Task: estimate the HISS result for an O vacancy close to the o-HfO2(100)/a-Al2O3 heterointerface (depth 2.8 Å in o-HfO2 (from interface 2), 4-fold Hf-coordinated site) (remark: one site in one model; a metastable level in HSE06; a nearby site is lower; a lower state of another sort isn't counted; the same calculation in HSE06 missed its lab check).
Answer: thermodynamic transition level (+2/+1) with respect to the valence band maximum of orthorhombic HfO2 4.43 eV

Q: What does HISS give for a V_O–H complex near the o-HfO2(100)/a-SiO2 interface (in o-HfO2, 0.3 Å away from interface 1) (remark: one site in one model; includes a wider rearrangement of the stack; the same calculation in HSE06 missed its lab check)?
A: The thermodynamic transition level (+1/-1) with respect to the valence band maximum of orthorhombic HfO2 is 4.95 eV.